According to r²SCAN, Sr2LuInTe4 in P2/m has a minimum distance from In to its nearest neighbors of 3.263 Å and a maximum distance from In to its first-shell neighbors of 3.304 Å.
According to r²SCAN, hexaindium heptasulfide in No. 11 has a minimum distance from In to its nearest neighbors of 2.532 Å and a maximum distance from In to its first-shell neighbors of 3.097 Å.
At the r²SCAN level, In5BAs6 in No. 6 shows a minimum distance from In to its nearest neighbors of 2.570 Å and a maximum distance from In to its first-shell neighbors of 2.755 Å.
At the HSE level, ordered In0.8Al0.2As in No. 8 shows a minimum distance from In to its nearest neighbors of 2.627 Å and a maximum distance from In to its first-shell neighbors of 2.651 Å.
According to r²SCAN, indium(III) oxide in No. 12 has a minimum distance from In to its nearest neighbors of 2.085 Å and a maximum distance from In to its first-shell neighbors of 2.472 Å.
According to r²SCAN, YSc6InN8 in C2/m has a minimum distance from In to its nearest neighbors of 2.259 Å and a maximum distance from In to its first-shell neighbors of 2.383 Å.
At the r²SCAN level, indium disilicate in No. 11 shows a minimum distance from In to its nearest neighbors of 2.126 Å and a maximum distance from In to its first-shell neighbors of 2.522 Å.
At the HSE level, InAlTe2 in Cm shows a minimum distance from In to its nearest neighbors of 3.239 Å and a maximum distance from In to its first-shell neighbors of 4.268 Å.
According to r²SCAN, InCrO2 in C2/m has a minimum distance from In to its nearest neighbors of 2.253 Å and a maximum distance from In to its first-shell neighbors of 2.253 Å.
At the r²SCAN level, ordered In0.2Ga0.6Al0.2Sb in No. 8 shows a minimum distance from In to its nearest neighbors of 2.766 Å and a maximum distance from In to its first-shell neighbors of 2.824 Å.
According to GGA-PBEsol, ordered In0.5Ga0.5P0.75Sb0.25 in No. 8 has a minimum distance from In to its nearest neighbors of 2.490 Å and a maximum distance from In to its first-shell neighbors of 2.713 Å.